DFT results

HSE06 hybrid DFT run on BaSrHfTiO6 (F-43m) finished: computed width of the largest electronic gap close to EF = 3.971 eV, computed E_gap (HOMO-LUMO) = 3.971 eV
DFT-LDA run on MoSeTe (P-3m1) finished: computed width of the largest electronic gap close to EF = 0.385 eV, computed E_gap (HOMO-LUMO) = 0.385 eV
DFT (PBEsol) run on BaSr2Cl6 (P-6) finished: shear modulus (VRH average) = 17.83 GPa, Young's modulus E in the Hill approximation = 46.81 GPa, maximum zone-centre phonon frequency ω_max of the modelled cell = 232.7 cm⁻¹, E_mix (ref. BaCl2 and SrCl2, both P-62m) = -1.102 meV/atom, νH = 0.312, polycrystalline longitudinal sound velocity = 4.157 km/s
optB88-vdW run on NbWS2Se2 (Cm), two-dimensional (2D) nanosheet, 2-layer (remark: doubtful) finished: work function φ = 6.06 eV
PW91 run on rutile tin dioxide, v_{Sn}⁰ center, 24-atom supercell finished: net spin magnetic moment per cell = 4 μ_B, maximum site-projected spin moment = 0.651 μ_B
DFT (PBE) run on Ga3Al3AsSb5 (P1), Ge_{Sb} center (site 3 of 5), on 1 of 10 sublattice sites (remark: doubtful: it includes the strain energy of another functional's geometry) finished: substitution energy E_sub = 0.74 eV
DFT-LDA run on HfTaC2 (R-3m), (11-20) surface, 4.8 Å film finished: work function φ = 4.15 eV
HSE06@PBE run on silicon dicarbide (P-3m1), (11-20) facet, film thickness 4.4 Å (remark: doubtful: the step to a band edge, which was taken from another method's bands, may not hold here) finished: electron affinity χ = 4.29 eV